Calculated properties

At the PBEsol+SOC level, AgAlMoPt in No. 216 shows a total magnetic moment per atom of 0.26 μB per atom.